Simulation summary

Crystal  Case  Functional  Shortest Nb-Nb distance [angstrom]  E_def of the sheet [eV]
one Nb atom on free-standing monolayer 1H-MoS2 with Nb in place of one Mo  TS for passing through the sheet  r²SCAN+rVV10  2.87  7.41